Ti3WC4 (11-20) (R-3m), 6.1 Å thick film by PBEsol (remark: doubtful: it includes the strain energy of another functional's geometry) => E_surf 3.69 J/m2
SnAg3 (Pmmn) by LDA => DOS within ~0.2 eV of EF 0.271 states/eV per atom
tetragonal WSi2 (I4/mmm), (100) surface, 4.8 Å film by PBE => work function Φ 4.98 eV; vs measured: WSi2 (I4/mmm): work function 4.7 eV (approximate mid-value of reported values)
GaAlAs2 (R3m), (11-20) surface, 6.0 Å film by BLYP (remark: doubtful: it includes the strain energy of another functional's geometry) => E_surf 0.55 J/m2